DFT results

PET-OMat-S (machine-learned potential) predicts that monoclinic CoFe6Mn3Ni5 in Cm has a mean atomic volume of 10.8 Å3/atom.

DFT-PBEsol predicts that orthorhombic Ag2MgSe2SnTe2 in Fmm2 has a mean atomic volume of 29.6 Å3/atom.

hybrid DFT (HSE06) predicts that triclinic Ba2SSr4Te5 in P-1 has a mean atomic volume of 37.9 Å3/atom.

vdW-DF-C09 gives tetragonal CuO2Zn in P4/mmm a mean atomic volume of 9.4 Å3/atom.

DFT-PBEsol gives monoclinic BiSe3Sn in P21/m a mean atomic volume of 28.2 Å3/atom.

DFT-PBEsol predicts that monoclinic Au4Ba2GeS4Se4Si in P2 has a mean atomic volume of 25.2 Å3/atom.

hybrid DFT (HSE06) predicts that trigonal Cu2KNaTe2 in P-3m1 has a mean atomic volume of 26.7 Å3/atom.

DFT (r2SCAN) predicts that tetragonal InLa2Ni2 in P4/mbm has a mean atomic volume of 22.5 Å3/atom.